Simulation summary

tetragonal WSi2 / MACE-MPA-0 (machine-learned potential) / formation enthalpy -0.37 eV/atom [lab value: formation enthalpy -22 kcal/mol, or -0.318 eV/atom (C11 tetragonal)]
CaIr2As2 (space group I4/mmm, no. 139) / DFT (r2SCAN) / formation enthalpy -0.64 eV/atom
TaMnB4 (space group R3m, no. 160) / DFT (PBEsol) / formation enthalpy -0.48 eV/atom
GePbCSn (space group P3m1, no. 156) / SevenNet-0 (machine-learned potential) / formation enthalpy 0.63 eV/atom